r²SCAN predicts that cubic Laves phase GdFe$_2$(100) (terminated by a half-occupied layer of Gd, with 2 Fe beneath) has a moment within spheres of topmost atoms (Gd) of 7.58 μB and a moment within spheres of topmost atoms (Fe) of 2.81 μB.

r²SCAN gives NpPd$_2$Si$_2$(101) in I4/mmm (terminated by a half-occupied layer of Np, with Pd beneath) a moment within spheres of topmost atoms (Np) of 3.86 μB.

r2SCAN+rVV10 predicts that K$_3$GdAs$_2$S$_8$(010) in C2/c (terminated by a half-occupied layer of K, with KS$_2$ beneath) has a moment within spheres of topmost atoms (Gd) of 6.98 μB.

r²SCAN gives cobalt monogermanide(011) in Pnma (Ge-terminated, with Co beneath) a moment within spheres of topmost atoms (Co) of 1.04 μB.

r²SCAN gives L21 Ni$_2$MnGe(100) (terminated by a half-occupied layer of Ni, with MnGe beneath) a moment within spheres of topmost atoms (Ni) of 0.43 μB.

r²SCAN predicts that CeSn$_3$(111) in Pm$\bar{3}$m (CeSn$_3$-terminated, with CeSn$_3$ beneath) has a moment within spheres of topmost atoms (Ce) of 1.02 μB.

r²SCAN gives the (001) surface of EuSn in Cmcm (ending in EuSn over EuSn) a moment within spheres of topmost atoms (Eu) of 6.92 μB.

r2SCAN+rVV10 predicts that C$_{22}$H$_{24}$CuN$_4$O$_4$(11$\bar{1}$) in P$\bar{1}$ (terminated by O (out of CONH), with a half-occupied layer of C$_2$O$_2$H$_4$, 2 C, CH$_3$, CNH (out of CONH) and CH beneath) has a moment within spheres of topmost atoms (Cu) of 0.50 μB.

r²SCAN predicts that Sr$_6$In$_2$N(110) in Fm$\bar{3}$m (terminated by 2 Sr, with Sr$_2$In$_2$N beneath) has a moment within spheres of topmost atoms (In) of 0.20 μB.

r²SCAN predicts that Ni$_2$Pt$_3$Zn(001) in P4/mmm (terminated by a half-occupied layer of Zn, with Pt beneath) has a moment within spheres of topmost atoms (Ni) of 1.02 μB and a moment within spheres of topmost atoms (Pt) of 0.22 μB.

r²SCAN gives Gd$_5$Ir$_2$(110) in C2/c (Gd-terminated, with Ir beneath) a moment within spheres of topmost atoms (Gd) of 7.21 μB.

r²SCAN predicts that D019 Fe$_3$Ge(0001) (Fe$_3$Ge-terminated, with Fe$_3$Ge beneath) has a moment within spheres of topmost atoms (Fe) of 2.89 μB.